Relaxed structures from a DFT study of Mg at the coincidence interface of Ir(111) with Si-terminated 3C-SiC(111)

They can include metastable forms and reference structures, such as a clean host or a free molecule. Learned potentials proposed many of the starting structures, and made any amorphous part.

A periodic cell (C36Ir71MgSi36), relaxed in r2SCAN with the first 30 atoms held:
144
Lattice="8.1561 4.7089 0 -8.1561 4.7089 0 0 0 23.4848" pbc="T T T"
Si -2.705 1.571 20.454
Si -0.006 3.128 20.454
Si -2.704 4.687 20.454
Si 2.733 4.686 20.454
Si -5.423 6.28 20.454
Si 0.014 6.28 20.454
Si -2.725 7.837 20.454
Si 2.712 7.837 20.454
Si 0.015 9.395 20.454
C -1.805 3.129 20.968
C 3.632 3.129 20.968
C 0.914 7.838 20.968
C 0.914 1.559 21.086
C -4.524 4.698 21.055
C 0.914 4.698 21.055
C 6.351 4.698 21.055
C -1.805 6.268 21.086
C 3.632 6.268 21.086
Ir -0.452 0.756 23.014
Ir -4.537 3.143 23.014
Ir 0.901 3.143 23.014
Ir -5.864 5.487 23.014
Ir -3.17 5.465 23.014
Ir -0.427 5.487 23.014
Ir 2.267 5.465 23.014
Ir 5.011 5.487 23.014
Ir -1.818 7.852 23.014
Ir -1.805 3.129 23.057
Ir 3.632 3.129 23.057
Ir 0.914 7.838 23.057
Ir -3.171 2.336 1.743
Ir -0.433 2.341 1.747
Ir 2.265 2.334 1.746
Ir -7.25 4.712 1.746
Ir -4.524 4.697 1.68
Ir -1.812 4.709 1.744
Ir 0.912 4.698 1.68
Ir 3.627 4.71 1.744
Ir 6.348 4.696 1.681
Ir -0.451 7.044 1.743
Ir 2.283 7.05 1.744
Ir -3.154 7.051 1.745
Ir -1.802 1.555 3.933
Ir -5.881 3.919 3.932
Ir -0.443 3.918 3.933
Ir 2.267 3.914 3.933
Ir -4.522 6.264 3.934
Ir -0.451 8.623 3.934
Ir 0.913 1.559 3.977
Ir -3.162 3.909 3.952
Ir 4.987 3.914 3.95
Ir -1.806 6.268 3.964
Ir 0.916 6.273 3.951
Ir 3.631 6.268 3.965
Ir -0.452 0.783 6.167
Ir -4.522 3.133 6.158
Ir -1.811 3.133 6.184
Ir 0.926 3.131 6.167
Ir 3.64 3.135 6.183
Ir -5.885 5.476 6.167
Ir -3.173 5.5 6.158
Ir -0.453 5.469 6.158
Ir 2.27 5.483 6.159
Ir 4.996 5.484 6.159
Ir -1.785 7.838 6.158
Ir 0.916 7.832 6.184
Ir -0.436 2.34 8.391
Ir 2.264 2.339 8.391
Ir -3.174 2.353 8.383
Ir -7.24 4.711 8.39
Ir -4.532 4.711 8.386
Ir -1.798 4.699 8.386
Ir 0.91 4.686 8.386
Ir 3.645 4.705 8.382
Ir 6.366 4.703 8.386
Ir -3.167 7.049 8.387
Ir 2.272 7.041 8.383
Ir -0.447 7.059 8.387
Ir -1.891 1.553 10.579
Ir -5.831 3.843 10.579
Ir -0.406 3.865 10.594
Ir 5.021 3.859 10.603
Ir -3.13 3.97 10.605
Ir 2.309 3.995 10.58
Ir -4.585 6.26 10.594
Ir -1.804 6.271 10.59
Ir 0.851 6.272 10.605
Ir 3.634 6.269 10.593
Ir -0.421 8.682 10.592
Mg 0.915 1.561 10.818
Si -2.63 1.558 12.886
Si -5.469 3.2 12.886
Si -0.039 3.22 12.892
Si 5.408 3.197 12.892
Si -2.751 4.632 12.893
Si 2.685 4.629 12.886
Si -5.327 6.264 12.892
Si 0.086 6.267 12.892
Si -0.047 9.322 12.892
C 0.914 1.56 13.393
C -1.804 6.269 13.414
C 3.633 6.268 13.41
C -1.807 3.132 13.598
C 3.636 3.13 13.597
C -4.519 4.695 13.606
C 0.915 4.704 13.606
C 6.347 4.697 13.605
C 0.914 7.835 13.597
Si 0.914 1.559 15.372
Si -1.805 6.268 15.396
Si 3.633 6.268 15.393
Si -1.806 3.129 15.452
Si 3.633 3.13 15.452
Si -4.523 4.697 15.458
Si 0.915 4.7 15.458
Si 6.349 4.699 15.458
Si 0.915 7.837 15.452
C -0.888 1.562 16.046
C 1.817 3.119 16.046
C -6.343 4.706 16.046
C -3.62 3.119 16.052
C -0.905 4.705 16.051
C 4.531 4.706 16.052
C -3.608 6.271 16.051
C 1.83 6.271 16.052
C -0.901 7.829 16.051
Si -0.891 1.561 17.936
Si -3.619 3.122 17.941
Si 1.818 3.121 17.936
Si -6.341 4.705 17.936
Si -0.903 4.703 17.94
Si 4.533 4.704 17.941
Si -3.611 6.27 17.94
Si 1.827 6.27 17.94
Si -0.901 7.832 17.94
C -5.421 3.131 18.554
C 0.017 3.13 18.554
C -2.717 4.706 18.555
C 2.72 4.705 18.554
C -5.434 6.259 18.554
C 0.004 6.26 18.555
C 5.442 6.259 18.554
C -2.702 7.839 18.554
C 0.002 9.415 18.554

A periodic cell (C36Ir71MgSi36), relaxed in r2SCAN with the first 30 atoms held:
144
Lattice="8.1561 4.7089 0 -8.1561 4.7089 0 0 0 23.4848" pbc="T T T"
Si -2.705 1.571 20.454
Si -0.006 3.128 20.454
Si -2.704 4.687 20.454
Si 2.733 4.686 20.454
Si -5.423 6.28 20.454
Si 0.014 6.28 20.454
Si -2.725 7.837 20.454
Si 2.712 7.837 20.454
Si 0.015 9.395 20.454
C -1.805 3.129 20.968
C 3.632 3.129 20.968
C 0.914 7.838 20.968
C 0.914 1.559 21.086
C -4.524 4.698 21.055
C 0.914 4.698 21.055
C 6.351 4.698 21.055
C -1.805 6.268 21.086
C 3.632 6.268 21.086
Ir -0.452 0.756 23.014
Ir -4.537 3.143 23.014
Ir 0.901 3.143 23.014
Ir -5.864 5.487 23.014
Ir -3.17 5.465 23.014
Ir -0.427 5.487 23.014
Ir 2.267 5.465 23.014
Ir 5.011 5.487 23.014
Ir -1.818 7.852 23.014
Ir -1.805 3.129 23.057
Ir 3.632 3.129 23.057
Ir 0.914 7.838 23.057
Ir -3.172 2.337 1.742
Ir -0.434 2.343 1.742
Ir -7.249 4.71 1.745
Ir -4.526 4.697 1.677
Ir -1.812 4.711 1.75
Ir 0.911 4.698 1.675
Ir 3.624 4.71 1.746
Ir 6.348 4.702 1.688
Ir -0.454 7.045 1.743
Ir -3.152 7.051 1.743
Ir 2.269 2.335 1.751
Ir 2.279 7.05 1.755
Ir -1.803 1.549 3.931
Ir -5.879 3.923 3.94
Ir -3.167 3.916 3.94
Ir -0.445 3.919 3.936
Ir 2.267 3.917 3.941
Ir 4.992 3.913 3.94
Ir -4.529 6.271 3.93
Ir 0.919 6.269 3.931
Ir -0.448 8.62 3.943
Ir 0.909 1.56 3.972
Ir -1.807 6.268 3.971
Ir 3.636 6.269 3.972
Ir -0.457 0.784 6.17
Ir -4.504 3.137 6.172
Ir -1.803 3.123 6.178
Ir 0.915 3.138 6.17
Ir 3.632 3.128 6.203
Ir -5.883 5.478 6.167
Ir -3.17 5.493 6.164
Ir -0.446 5.478 6.154
Ir 2.264 5.495 6.168
Ir 4.994 5.473 6.168
Ir -1.793 7.827 6.176
Ir 0.917 7.84 6.203
Ir -3.173 2.342 8.382
Ir -0.435 2.344 8.393
Ir 2.262 2.343 8.391
Ir -7.238 4.711 8.388
Ir -4.53 4.703 8.377
Mg -1.809 4.702 8.413
Ir 0.923 4.703 8.371
Ir 3.637 4.707 8.387
Ir 6.354 4.702 8.379
Ir 2.28 7.045 8.388
Ir -3.16 7.055 8.399
Ir -0.45 7.056 8.395
Ir -1.856 1.583 10.595
Ir 0.921 1.565 10.597
Ir -5.863 3.868 10.602
Ir -0.426 3.888 10.639
Ir 5.02 3.886 10.604
Ir -3.134 3.961 10.633
Ir 2.305 3.958 10.601
Ir -4.557 6.258 10.595
Ir -1.802 6.267 10.607
Ir 0.851 6.264 10.592
Ir 3.635 6.274 10.585
Ir -0.42 8.678 10.601
Si -2.634 1.559 12.884
Si -5.464 3.196 12.884
Si -0.029 3.186 12.901
Si 5.414 3.194 12.883
Si -2.744 4.639 12.895
Si 2.69 4.633 12.882
Si -5.347 6.265 12.88
Si 0.079 6.267 12.885
Si -0.03 9.34 12.884
C 0.917 1.557 13.408
C -1.802 6.272 13.425
C 3.633 6.269 13.409
C -1.804 3.127 13.598
C 3.635 3.129 13.587
C -4.521 4.698 13.597
C 0.914 4.696 13.591
C 6.353 4.701 13.595
C 0.915 7.836 13.589
Si 0.916 1.558 15.394
Si 3.635 3.128 15.444
Si -1.804 6.269 15.395
Si 3.633 6.268 15.39
Si 0.914 7.837 15.446
Si -1.804 3.128 15.453
Si -4.523 4.698 15.452
Si 0.914 4.697 15.451
Si 6.352 4.699 15.451
C -0.888 1.561 16.049
C -3.619 3.119 16.048
C 1.819 3.119 16.046
C -6.342 4.704 16.047
C -0.904 4.705 16.05
C 4.533 4.705 16.046
C -3.609 6.27 16.048
C 1.829 6.269 16.045
C -0.9 7.83 16.049
Si -0.891 1.56 17.939
Si -3.619 3.122 17.938
Si 1.819 3.122 17.937
Si -6.34 4.703 17.938
Si -0.903 4.703 17.939
Si 4.535 4.703 17.937
Si -3.611 6.27 17.938
Si 1.826 6.269 17.937
Si -0.9 7.832 17.938
C -5.421 3.129 18.552
C 0.018 3.13 18.553
C -2.717 4.706 18.553
C 2.721 4.706 18.552
C -5.433 6.259 18.553
C 0.004 6.26 18.553
C 5.442 6.259 18.553
C -2.702 7.839 18.552
C 0.002 9.415 18.554

A periodic cell (C36Ir71MgSi36), relaxed in r2SCAN with the first 30 atoms held:
144
Lattice="8.1561 4.7089 0 -8.1561 4.7089 0 0 0 23.4848" pbc="T T T"
Si -2.705 1.571 20.454
Si -0.006 3.128 20.454
Si -2.704 4.687 20.454
Si 2.733 4.686 20.454
Si -5.423 6.28 20.454
Si 0.014 6.28 20.454
Si -2.725 7.837 20.454
Si 2.712 7.837 20.454
Si 0.015 9.395 20.454
C -1.805 3.129 20.968
C 3.632 3.129 20.968
C 0.914 7.838 20.968
C 0.914 1.559 21.086
C -4.524 4.698 21.055
C 0.914 4.698 21.055
C 6.351 4.698 21.055
C -1.805 6.268 21.086
C 3.632 6.268 21.086
Ir -0.452 0.756 23.014
Ir -4.537 3.143 23.014
Ir 0.901 3.143 23.014
Ir -5.864 5.487 23.014
Ir -3.17 5.465 23.014
Ir -0.427 5.487 23.014
Ir 2.267 5.465 23.014
Ir 5.011 5.487 23.014
Ir -1.818 7.852 23.014
Ir -1.805 3.129 23.057
Ir 3.632 3.129 23.057
Ir 0.914 7.838 23.057
Ir -0.436 2.342 1.743
Ir 2.266 2.335 1.74
Ir -4.526 4.697 1.677
Ir -1.812 4.71 1.741
Ir 0.911 4.697 1.683
Ir 3.626 4.71 1.742
Ir 6.349 4.697 1.677
Ir -0.452 7.044 1.741
Ir 2.284 7.05 1.741
Ir -3.173 2.334 1.752
Ir -7.249 4.713 1.752
Ir -3.152 7.049 1.753
Ir -1.799 1.556 3.94
Ir -5.878 3.914 3.938
Ir -3.166 3.919 3.94
Ir -0.444 3.917 3.94
Ir 2.27 3.915 3.94
Ir 4.993 3.922 3.939
Ir -4.526 6.265 3.939
Ir 0.916 6.266 3.941
Ir -0.451 8.62 3.939
Ir 0.913 1.553 3.958
Ir -1.81 6.271 3.958
Ir 3.637 6.271 3.957
Ir -0.449 0.782 6.166
Ir -4.511 3.126 6.164
Ir -1.793 3.135 6.205
Ir 0.924 3.124 6.153
Ir 3.623 3.137 6.205
Ir -5.89 5.476 6.164
Ir -3.167 5.495 6.165
Ir -0.453 5.481 6.153
Ir 2.273 5.494 6.153
Ir 4.988 5.479 6.166
Ir -1.796 7.838 6.165
Ir 0.914 7.827 6.205
Ir -3.17 2.345 8.388
Ir -0.444 2.341 8.388
Ir 2.271 2.337 8.378
Ir -7.238 4.707 8.387
Ir -4.522 4.699 8.374
Ir -1.809 4.708 8.377
Mg 0.915 4.7 8.41
Ir 3.638 4.703 8.389
Ir 6.352 4.7 8.373
Ir -3.159 7.05 8.386
Ir -0.448 7.057 8.389
Ir 2.284 7.055 8.378
Ir -1.867 1.554 10.6
Ir 0.914 1.583 10.575
Ir -5.857 3.877 10.602
Ir -0.414 3.881 10.633
Ir 5.03 3.863 10.6
Ir -3.143 3.957 10.601
Ir 2.286 3.96 10.633
Ir -4.568 6.266 10.6
Ir -1.784 6.258 10.575
Ir 0.87 6.258 10.633
Ir 3.613 6.257 10.577
Ir -0.419 8.682 10.6
Si -2.634 1.559 12.886
Si -5.464 3.196 12.885
Si -0.016 3.187 12.898
Si 5.408 3.196 12.887
Si -2.752 4.635 12.884
Si 2.687 4.649 12.898
Si -5.354 6.265 12.883
Si 0.07 6.26 12.898
Si -0.031 9.342 12.887
C 0.917 1.554 13.422
C -1.812 6.268 13.422
C 3.636 6.274 13.422
C -1.799 3.13 13.585
C 3.629 3.134 13.584
C -4.524 4.699 13.597
C 0.914 4.699 13.609
C 6.351 4.699 13.597
C 0.911 7.833 13.584
Si 0.915 1.557 15.395
Si -1.803 3.13 15.446
Si 3.631 3.131 15.445
Si -1.808 6.269 15.395
Si 3.634 6.271 15.396
Si 0.913 7.836 15.446
Si -4.524 4.699 15.453
Si 0.914 4.699 15.462
Si 6.351 4.699 15.453
C -0.89 1.562 16.048
C -3.617 3.122 16.048
C -6.343 4.702 16.048
C 4.532 4.705 16.048
C -3.611 6.272 16.048
C -0.901 7.829 16.048
C 1.818 3.119 16.051
C -0.907 4.705 16.051
C 1.83 6.272 16.051
Si -0.893 1.561 17.938
Si -3.618 3.123 17.939
Si 1.818 3.122 17.94
Si -6.341 4.702 17.938
Si -0.904 4.703 17.94
Si 4.534 4.703 17.938
Si -3.612 6.271 17.938
Si 1.827 6.27 17.94
Si -0.9 7.832 17.938
C -5.42 3.13 18.553
C 0.016 3.13 18.553
C -2.718 4.707 18.553
C 2.72 4.706 18.553
C -5.434 6.259 18.553
C 0.004 6.26 18.554
C 5.441 6.259 18.553
C -2.702 7.839 18.553
C 0.001 9.415 18.553

A periodic cell (C36Ir71MgSi36), relaxed in r2SCAN with the first 30 atoms held:
144
Lattice="8.1561 4.7089 0 -8.1561 4.7089 0 0 0 23.4848" pbc="T T T"
Si -2.705 1.571 20.454
Si -0.006 3.128 20.454
Si -2.704 4.687 20.454
Si 2.733 4.686 20.454
Si -5.423 6.28 20.454
Si 0.014 6.28 20.454
Si -2.725 7.837 20.454
Si 2.712 7.837 20.454
Si 0.015 9.395 20.454
C -1.805 3.129 20.968
C 3.632 3.129 20.968
C 0.914 7.838 20.968
C 0.914 1.559 21.086
C -4.524 4.698 21.055
C 0.914 4.698 21.055
C 6.351 4.698 21.055
C -1.805 6.268 21.086
C 3.632 6.268 21.086
Ir -0.452 0.756 23.014
Ir -4.537 3.143 23.014
Ir 0.901 3.143 23.014
Ir -5.864 5.487 23.014
Ir -3.17 5.465 23.014
Ir -0.427 5.487 23.014
Ir 2.267 5.465 23.014
Ir 5.011 5.487 23.014
Ir -1.818 7.852 23.014
Ir -1.805 3.129 23.057
Ir 3.632 3.129 23.057
Ir 0.914 7.838 23.057
Ir -3.18 2.349 1.746
Ir -0.444 2.358 1.748
Ir 2.256 2.35 1.744
Ir -7.26 4.726 1.743
Ir -4.533 4.711 1.677
Ir -1.82 4.725 1.746
Ir 0.903 4.711 1.679
Ir 3.617 4.726 1.744
Ir 6.34 4.71 1.678
Ir -3.164 7.066 1.747
Ir -0.461 7.061 1.748
Ir 2.274 7.065 1.746
Ir -1.822 1.588 3.935
Ir -5.9 3.948 3.93
Ir -3.185 3.943 3.939
Ir -0.461 3.948 3.943
Ir 2.249 3.945 3.935
Ir 4.97 3.945 3.941
Ir -4.539 6.296 3.943
Ir 0.897 6.302 3.947
Ir -0.469 8.659 3.944
Ir 0.896 1.591 3.967
Ir -1.824 6.298 3.965
Ir 3.612 6.298 3.973
Ir -0.476 0.817 6.154
Ir -4.536 3.179 6.154
Ir -1.821 3.165 6.205
Ir 0.897 3.174 6.173
Ir 3.601 3.171 6.206
Ir -5.918 5.517 6.157
Ir -3.2 5.536 6.157
Ir -0.476 5.515 6.164
Ir 2.252 5.531 6.151
Ir 4.974 5.52 6.159
Ir -1.819 7.874 6.158
Ir 0.893 7.877 6.195
Ir -3.201 2.412 8.397
Ir -0.453 2.386 8.413
Ir 2.211 2.399 8.413
Ir 6.33 4.749 8.361
Ir -7.269 4.765 8.393
Ir -4.568 4.769 8.365
Ir -1.844 4.762 8.37
Ir 0.888 4.761 8.367
Ir 3.612 4.768 8.38
Ir -3.2 7.104 8.391
Ir -0.484 7.108 8.394
Ir 2.25 7.102 8.378
Ir -1.926 1.581 10.572
Ir -5.894 3.943 10.613
Ir -3.195 4.019 10.585
Mg -0.511 4.043 10.59
Ir 2.315 4.015 10.574
Ir 4.978 3.956 10.619
Ir -4.633 6.312 10.604
Ir -1.865 6.382 10.588
Ir 0.829 6.356 10.582
Ir 3.574 6.356 10.577
Ir -0.445 8.748 10.595
Ir 0.776 1.797 10.815
Si -5.434 3.146 12.875
Si 5.435 3.16 12.875
Si -2.709 4.588 12.869
Si 2.735 4.586 12.867
Si -5.301 6.196 12.904
Si 0.105 6.209 12.87
Si 5.546 6.207 12.868
Si 0.012 9.269 12.896
Si 0.107 2.975 12.985
C -1.776 6.222 13.412
C 3.666 6.219 13.42
C 1.003 1.416 13.519
C -1.725 3.069 13.544
C 3.663 3.08 13.591
C -4.471 4.633 13.603
C 0.937 4.606 13.552
C 6.387 4.653 13.596
C 0.948 7.763 13.592
Si 0.959 1.489 15.448
Si -1.764 3.089 15.431
Si 3.66 3.09 15.448
Si 0.935 4.646 15.436
Si -1.782 6.234 15.387
Si 3.66 6.227 15.386
Si 0.94 7.787 15.449
Si -4.488 4.652 15.457
Si 6.378 4.659 15.452
C -3.581 3.077 16.038
C -0.88 4.669 16.037
C 4.558 4.668 16.047
C -3.584 6.234 16.048
C 1.852 6.22 16.037
C -0.876 7.792 16.047
C -0.861 1.522 16.052
C 1.844 3.079 16.053
C -6.304 4.643 16.071
Si -0.878 1.537 17.942
Si -3.597 3.096 17.934
Si 1.835 3.101 17.943
Si -0.888 4.68 17.934
Si 4.55 4.68 17.938
Si -3.596 6.247 17.938
Si 1.84 6.24 17.934
Si -0.886 7.808 17.938
Si -6.32 4.669 17.951
C -2.703 4.685 18.549
C 0.03 3.111 18.552
C 2.735 4.684 18.553
C -5.42 6.237 18.554
C 0.017 6.238 18.55
C 5.456 6.238 18.554
C -2.689 7.819 18.552
C 2.754 7.81 18.552
C 0.016 9.393 18.553

A slab (C36Ir71MgSi36, net moment 8.7 μB), relaxed in r2SCAN with the first 30 atoms held:
144
Lattice="8.1561 4.7089 0 -8.1561 4.7089 0 0 0 34.1" pbc="T T F"
Si -2.704 1.57 14.015
Si -0.006 3.127 14.015
Si -2.704 4.686 14.015
Si 2.734 4.686 14.015
Si -5.423 6.279 14.015
Si 0.014 6.279 14.015
Si -2.725 7.836 14.015
Si 2.713 7.836 14.015
Si 0.015 9.395 14.015
C -1.805 3.128 14.529
C 3.633 3.128 14.529
C 0.914 7.837 14.529
C 0.914 1.558 14.646
C -4.523 4.697 14.616
C 0.914 4.697 14.616
C 6.351 4.697 14.616
C -1.805 6.267 14.646
C 3.633 6.267 14.646
Ir -0.451 0.755 16.574
Ir -4.536 3.142 16.574
Ir -1.805 3.128 16.617
Ir 0.901 3.142 16.574
Ir 3.633 3.128 16.617
Ir -5.864 5.487 16.574
Ir -3.17 5.464 16.574
Ir -0.426 5.486 16.574
Ir 2.267 5.464 16.574
Ir 5.011 5.486 16.574
Ir 0.914 7.837 16.617
Ir -1.818 7.851 16.574
Si 0.008 3.128 6.496
Si -2.711 4.698 6.496
Si 2.726 4.698 6.496
Si -5.43 6.267 6.496
Si 0.007 6.267 6.496
Si 5.445 6.267 6.496
Si -2.711 7.837 6.496
Si 2.727 7.837 6.496
Si 0.007 9.407 6.496
C 0.914 1.558 7.087
C -1.805 3.128 7.083
C 3.632 3.128 7.083
C -4.524 4.698 7.087
C 0.914 4.698 7.087
C 6.351 4.698 7.087
C -1.805 6.267 7.087
C 3.632 6.267 7.087
C 0.914 7.837 7.083
Si 0.914 1.558 8.994
Si -1.805 3.128 8.99
Si 3.632 3.128 8.99
Si -4.524 4.698 8.994
Si 0.914 4.698 8.994
Si 6.351 4.698 8.994
Si -1.805 6.267 8.994
Si 3.632 6.267 8.994
Si 0.914 7.837 8.99
C -0.9 1.561 9.598
C -3.615 3.128 9.598
C 1.823 3.128 9.598
C -6.337 4.695 9.598
C -0.9 4.695 9.598
C 4.538 4.695 9.598
C -3.619 6.269 9.598
C 1.818 6.269 9.598
C -0.896 7.837 9.598
Si -0.9 1.56 11.5
Si -3.615 3.128 11.5
Si 1.822 3.128 11.5
Si -6.337 4.696 11.5
Si -0.899 4.696 11.5
Si 4.538 4.696 11.5
Si -3.619 6.269 11.5
Si 1.819 6.269 11.5
Si -0.897 7.837 11.5
C 0.018 3.127 12.104
C -8.152 4.707 12.104
C -2.715 4.707 12.104
C 2.722 4.707 12.104
C -5.436 6.259 12.104
C 0.001 6.259 12.104
C 5.439 6.259 12.104
C -2.701 7.836 12.104
C 2.736 7.836 12.104
Ir -4.524 4.695 18.728
Ir 0.911 4.698 18.728
Ir 6.346 4.695 18.729
Ir -3.174 2.333 18.79
Ir -0.433 2.337 18.79
Ir 2.261 2.332 18.788
Ir -7.249 4.712 18.789
Ir -1.81 4.709 18.791
Ir 3.626 4.71 18.79
Ir -3.154 7.047 18.791
Ir -0.455 7.043 18.79
Ir 2.284 7.048 18.791
Ir -1.804 1.556 20.982
Ir 0.913 1.558 21.026
Ir -5.88 3.916 20.981
Ir -3.16 3.91 20.993
Ir -0.441 3.913 20.981
Ir 2.27 3.913 20.981
Ir 4.988 3.91 20.992
Ir -4.526 6.264 20.981
Ir -1.806 6.266 21.012
Ir 0.913 6.272 20.993
Ir 3.631 6.267 21.012
Ir -0.448 8.624 20.982
Ir -0.445 0.776 23.226
Ir -4.53 3.129 23.22
Ir -1.808 3.13 23.215
Ir 0.916 3.126 23.227
Ir 3.636 3.13 23.214
Ir -5.885 5.482 23.227
Ir -3.17 5.491 23.22
Ir -0.45 5.474 23.22
Ir 2.276 5.476 23.22
Ir 4.996 5.489 23.22
Ir -1.793 7.837 23.22
Ir 0.914 7.834 23.215
Ir -3.163 2.355 25.417
Ir -4.538 4.706 25.437
Ir -1.815 4.691 25.415
Ir 0.914 4.681 25.437
Ir 3.641 4.691 25.416
Ir 6.366 4.706 25.437
Ir -0.434 7.047 25.416
Ir 2.263 7.047 25.416
Ir -3.166 7.063 25.416
Ir -0.425 2.331 25.462
Ir 2.255 2.333 25.46
Ir -7.242 4.721 25.462
Ir -1.84 1.546 27.589
Ir -5.852 3.889 27.588
Ir -3.154 3.909 27.599
Ir 4.984 3.907 27.597
Ir -0.45 3.951 27.588
Ir 2.281 3.952 27.588
Ir -4.488 6.254 27.589
Ir -1.803 6.269 27.602
Ir 0.913 6.278 27.6
Ir 3.635 6.268 27.602
Ir -0.473 8.599 27.588
Mg 0.916 1.56 28.115

A slab (C36Ir72MgSi36, net moment 4.8 μB), relaxed in r2SCAN with the first 30 atoms held:
145
Lattice="8.1561 4.7089 0 -8.1561 4.7089 0 0 0 34.1" pbc="T T F"
Si -2.704 1.57 14.015
Si -0.006 3.127 14.015
Si -2.704 4.686 14.015
Si 2.734 4.686 14.015
Si -5.423 6.279 14.015
Si 0.014 6.279 14.015
Si -2.725 7.836 14.015
Si 2.713 7.836 14.015
Si 0.015 9.395 14.015
C -1.805 3.128 14.529
C 3.633 3.128 14.529
C 0.914 7.837 14.529
C 0.914 1.558 14.646
C -4.523 4.697 14.616
C 0.914 4.697 14.616
C 6.351 4.697 14.616
C -1.805 6.267 14.646
C 3.633 6.267 14.646
Ir -0.451 0.755 16.574
Ir -4.536 3.142 16.574
Ir -1.805 3.128 16.617
Ir 0.901 3.142 16.574
Ir 3.633 3.128 16.617
Ir -5.864 5.487 16.574
Ir -3.17 5.464 16.574
Ir -0.426 5.486 16.574
Ir 2.267 5.464 16.574
Ir 5.011 5.486 16.574
Ir 0.914 7.837 16.617
Ir -1.818 7.851 16.574
Mg -4.537 4.72 4.48
Si -5.387 3.157 6.383
Si -2.758 4.677 6.383
Si -5.413 6.236 6.392
Si 0.008 0.008 6.497
Si -0.011 3.101 6.505
Si 5.43 3.137 6.497
Si 2.759 4.701 6.505
Si 5.439 6.276 6.504
Si 0.002 6.278 6.821
C 0.912 4.701 7.05
C 0.919 7.836 7.049
C 0.921 1.56 7.086
C -1.81 3.132 7.08
C 3.628 3.123 7.082
C 6.35 4.699 7.076
C -1.806 6.262 7.053
C 3.632 6.273 7.085
C -4.524 4.698 7.166
Si 0.914 1.555 8.981
Si -1.814 3.125 8.979
Si 3.636 3.126 8.976
Si -4.521 4.694 8.989
Si 0.917 4.693 9.015
Si 6.349 4.702 8.992
Si -1.817 6.265 9.006
Si 3.639 6.274 8.983
Si 0.922 7.846 9.001
C -0.9 1.561 9.597
C -3.613 3.125 9.611
C 1.824 3.127 9.592
C -6.34 4.697 9.606
C -0.901 4.693 9.597
C 4.537 4.695 9.597
C -3.619 6.273 9.606
C 1.821 6.27 9.597
C -0.896 7.838 9.598
Si -0.901 1.559 11.496
Si -3.613 3.125 11.499
Si 1.822 3.128 11.498
Si -6.341 4.695 11.501
Si -0.901 4.695 11.502
Si 4.54 4.697 11.496
Si -3.615 6.272 11.5
Si 1.821 6.27 11.502
Si -0.898 7.84 11.502
C 0.018 3.126 12.104
C -8.154 4.708 12.109
C -2.715 4.708 12.107
C 2.722 4.707 12.104
C -5.436 6.26 12.102
C 0.001 6.259 12.104
C 5.44 6.257 12.11
C -2.7 7.837 12.109
C 2.737 7.836 12.107
Ir -4.527 4.696 18.726
Ir 0.911 4.696 18.727
Ir 6.348 4.696 18.726
Ir -3.174 2.333 18.791
Ir -0.434 2.338 18.792
Ir 2.263 2.333 18.791
Ir -7.248 4.71 18.791
Ir -1.811 4.71 18.791
Ir 3.626 4.71 18.791
Ir -3.153 7.047 18.792
Ir -0.456 7.042 18.791
Ir 2.284 7.047 18.792
Ir -1.805 1.557 20.985
Ir 0.914 1.558 21.019
Ir -5.881 3.914 20.984
Ir -3.165 3.914 20.985
Ir -0.443 3.914 20.984
Ir 2.272 3.914 20.985
Ir 4.994 3.914 20.984
Ir -4.524 6.266 20.985
Ir -1.805 6.267 21.019
Ir 0.914 6.266 20.985
Ir 3.632 6.267 21.019
Ir -0.446 8.623 20.985
Ir -0.447 0.774 23.223
Ir -4.521 3.128 23.223
Ir -1.805 3.128 23.227
Ir 0.916 3.128 23.223
Ir 3.633 3.128 23.227
Ir -5.883 5.481 23.223
Ir -3.166 5.483 23.223
Ir -0.446 5.481 23.223
Ir 2.271 5.483 23.223
Ir 4.992 5.481 23.223
Ir -1.803 7.837 23.223
Ir 0.914 7.837 23.227
Ir -3.163 2.343 25.433
Ir -0.445 2.344 25.433
Ir 2.274 2.343 25.433
Ir -7.242 4.698 25.433
Ir -4.523 4.698 25.428
Ir -1.805 4.698 25.433
Ir 0.914 4.698 25.428
Ir 3.632 4.698 25.433
Ir 6.351 4.698 25.428
Ir -3.164 7.053 25.433
Ir -0.445 7.052 25.433
Ir 2.273 7.053 25.433
Ir -1.805 1.558 27.603
Ir 0.914 1.559 27.604
Ir -5.881 3.913 27.602
Ir -3.164 3.914 27.602
Ir -0.444 3.913 27.602
Ir 2.273 3.914 27.602
Ir 4.994 3.913 27.602
Ir -4.524 6.267 27.603
Ir -1.804 6.268 27.604
Ir 0.913 6.267 27.603
Ir 3.633 6.268 27.604
Ir -0.445 8.623 27.602
